SiO2/Si(001) interface at a compressive biaxial strain of 1.5%, Si atom (bonded to 3 Si at 2.31 to 2.37 Å; 0.0 Å from the defect's centre; 0.7 Å into the Si from the interface) at a Si dangling bond (backed by three Si, a centre of the Pb family) (charge -1; 0.7 Å into the Si from the interface) in a stack by PBEsol ΔSCF on HSE06 geometries (remark: atoms' shifts narrowly missed their lab check; one small model of the interface; the frozen core made Si's shifts 12% too large in test molecules) → Si 2p core-level shift relative to the mean binding energy inside defect-free Si -1.28 eV, initial-state contribution to the Si 2p core-level shift relative to the mean line position inside the defect-free Si -1.34 eV, screening contribution to the Si 2p binding-energy shift with respect to the average inside the silicon without the defect 0.06 eV
SiO2 on 4H-SiC(11-20), Si atom (bonded to 1 F at 1.60 Å and 3 C at 1.83 to 1.86 Å; bonded to the added F; 0.9 Å into the 4H-SiC from the interface) at a Si dangling bond (backed by three C) with added F (charge 0; 0.2 Å into the 4H-SiC from the interface) in a stack by PBEsol ΔSCF on HSE06 geometries (remark: atoms' shifts narrowly missed their lab check; one small model of the interface; the frozen core made Si's shifts 12% too large in test molecules) → Si 2p chemical shift relative to the same atom in the absence of the defect 0.90 eV, Si 2p chemical shift due to initial-state effects, relative to the same atom in the defect-free system 0.74 eV, screening part of the defect-induced Si 2p core-level shift (same atom, with vs. without the defect) 0.16 eV
Si (silicon), bismuth–carbon defect pair (Bi_Si–C_Si), charge +1, atom: Si with 1 C at 1.99 Å and 3 Si at 2.38 to 2.41 Å, 2.0 Å from the defect by HSE06 ΔSCF on r²SCAN geometries (remark: such values missed their lab check; one k-point can split like atoms by about 0.3 eV; the frozen core may make Si's shifts 10 to 20% too large) → Si 2p core-level shift (CLS) referenced to the ideal bulk crystal 0.91 eV